Calculated properties

Within r2SCAN, tetragonal ZrSnTe in #129 is found to have an average DOS within approximately ±0.2 eV of the Fermi level of 0.210 states/eV per atom, a Hill shear modulus of 57.43 GPa, a VRH-averaged elastic modulus E of 141.5 GPa, a C11 of 152.0 GPa, a C12 of 66.35 GPa and a C13 of 46.62 GPa.

tetragonal Mn2AuIn in #123 (+2% biaxial strain in the (110) plane) was studied in PBE, where its net magnetic moment μ equals 0.00 μB per atom.